DFT results

Task: estimate the r²SCAN result for Ga2AlP3 [Cmc21].
Answer: density ρ 3.52 g/cc, energy relative to the most stable decomposition products 11 meV per atom and atomization energy per atom 3.83 eV/atom

Task: estimate the r2SCAN+rVV10 result for CaSc₂Se₄ [#62].
Answer: density ρ 4.50 g/cc, energy relative to the most stable decomposition products 7 meV per atom and atomization energy per atom 5.14 eV/atom

Q: What does r2SCAN+rVV10 give for KAgThCl₆ [#147]?
A: The density ρ is 4.46 g/cc, the energy relative to the most stable decomposition products is -21 meV per atom and the atomization energy per atom is 4.16 eV/atom.

Task: estimate the r²SCAN result for KYS₂ [#166].
Answer: density ρ 3.08 g/cc, energy relative to the most stable decomposition products -211 meV per atom and atomization energy per atom 4.91 eV/atom

Task: estimate the r2SCAN+rVV10 result for Th₂AuGe₃ [#44].
Answer: density ρ 10.78 g/cc, energy relative to the most stable decomposition products 47 meV per atom, atomization energy per atom 5.52 eV/atom and D(E_F) 0.36 per eV per atom

When HfN (Fm-3m) is measured, the density is 14 g/cm³ (theoretical density). When HfN (NaCl type, Fm-3m) is measured, the cohesive energy is 8.03 eV per atom.
Q: What does r²SCAN give for rock-salt hafnium nitride [#225] (spin polarization neglected)?
A: The density ρ is 13.80 g/cc, the atomization energy per atom is 7.45 eV/atom and the D(E_F) is 0.30 per eV per atom.

Task: estimate the r²SCAN result for La₂Cu₈Al₂H [#3] (spin polarization neglected).
Answer: density ρ 7.07 g/cc, atomization energy per atom 4.00 eV/atom and D(E_F) 0.432 per eV per atom

Task: estimate the r²SCAN result for Mn₄CuSn₂Sb₂ [#25].
Answer: density ρ 7.14 g/cc, energy relative to the most stable decomposition products 52 meV per atom, atomization energy per atom 3.25 eV/atom and D(E_F) 0.36 per eV per atom

Task: estimate the r²SCAN result for Li3VO4 [Pnma].
Answer: density ρ 2.63 g/cc, energy relative to the most stable decomposition products 5 meV per atom and atomization energy per atom 5.14 eV/atom

Task: estimate the r2SCAN+rVV10 result for YSbSe [Imm2] (no spin).
Answer: density ρ 6.36 g/cc, atomization energy per atom 4.82 eV/atom and D(E_F) 0.038 per eV per atom

Task: estimate the GGA-PBE result for CsPt2Sn [R-3m].
Answer: density ρ 8.54 g/cc, energy relative to the most stable decomposition products -5 meV per atom, atomization energy per atom 4.07 eV/atom and D(E_F) 0.34 per eV per atom

Q: What does r2SCAN+rVV10 give for Ca₄Y₆Pt₇Si₃ [#38]?
A: The density ρ is 8.00 g/cc, the energy relative to the most stable decomposition products is 79 meV per atom, the atomization energy per atom is 5.65 eV/atom and the D(E_F) is 0.44 per eV per atom.